Formula	System	Method	Remark	Adsorption energy with surface reaction, referenced to the gas-phase molecule (exothermic negative) [eV]
SiH2I2 adsorbed on bare bixbyite In2O3(111)	coverage 0.56 per nm², reacted: split into SiH2I (on O) and I (on In), 1 I-Si bond opened	HSE06-D3//r²SCAN+rVV10	not checked against measurements; other products may be lower	-4.03